We ran PBE on a slab model of the (10-10) surface of TiMoN₂ (ca. 7 Å thick, outermost nitrogen exchanged for arsenic) and found that its density of states N(E) averaged over approximately EF ± 0.2 eV is 0.652 states/eV per atom.